Computed values

compound & method & remark & electronic dielectric constant & static dielectric constant \\
\hline
amorphous Si83Ba17 oxide & r2SCAN+rVV10 & a learned potential made the glass & 2.38 & 6.08 \\
In–Sn–Al–O glass (27.4 at.% In, 6.9 at.% Sn, 4.2 at.% Al and 61.4 at.% O) & r2SCAN+rVV10 & a learned potential made the glass & 4.26 & 16.1 \\
GeAsS glass (atomic ratio Ge:As:S = 9:19:72) & r2SCAN+rVV10 & a learned potential made the glass & 5.17 & 6.83 \\
Si–Hf–Al–O–N glass (19.9 at.% Si, 10.8 at.% Hf, 9.2 at.% Al, 30.1 at.% O and 30.1 at.% N) & r2SCAN+rVV10 & a learned potential made the glass & 3.90 & 11.3 \\
Zr–Bi–O glass (18.5 at.% Zr, 17.8 at.% Bi and 63.7 at.% O) & r2SCAN+rVV10 & a learned potential made the glass & 4.88 & 28.0 \\
In–Zn–Hf–O glass (17.1 at.% In, 16.7 at.% Zn, 7.9 at.% Hf and 58.2 at.% O) & r2SCAN+rVV10 & a learned potential made the glass & 4.35 & 17.8 \\
Hf–Zr–Y–Sc–O glass (12.8 at.% Hf, 9.9 at.% Zr, 7.1 at.% Y, 5.7 at.% Sc and 64.5 at.% O) & r2SCAN+rVV10 & a learned potential made the glass & 4.36 & 21.4 \\
GeAsSe glass (atomic ratio Ge:As:Se = 23:17:60) & r2SCAN+rVV10 & a learned potential made the glass & 7.16 & 10.3 \\
amorphous Zr58Ta30Si12 oxide & r2SCAN+rVV10 & a learned potential made the glass & 4.37 & 21.8 \\
Ca–Si–O glass (20 at.% Ca, 20 at.% Si and 60 at.% O) & r2SCAN+rVV10 & a learned potential made the glass & 2.69 & 8.56 \\
Ta–Hf–La–Nb–O glass (14.9 at.% Ta, 8.1 at.% Hf, 4.7 at.% La, 3.4 at.% Nb and 68.9 at.% O) & r2SCAN+rVV10 & a learned potential made the glass & 4.35 & 20.6 \\
Al–Si–Hf–Zr–O glass (13.9 at.% Al, 11.1 at.% Si, 7.5 at.% Hf, 3.2 at.% Zr and 64.3 at.% O) & r2SCAN+rVV10 & a learned potential made the glass & 3.15 & 9.61 \\